{"formula": "tetragonal ZrPd5Ga", "sg": "P4/mmm, #123", "case": "Pd_Ga (q = 0), 28 atoms per supercell", "xc": "r2SCAN", "electronic density of states near the Fermi level (within about 0.4 eV) [states/eV per atom]": 0.414}
{"formula": "W2SeTe3", "sg": "P2/m", "xc": "rVV10", "hole eff. mass (directional harmonic avg.) [m0]": 1.484, "Voigt–Reuss–Hill shear modulus [GPa]": 29.04, "Young's modulus (Voigt–Reuss–Hill average) [GPa]": 71.03, "ν_H": 0.223}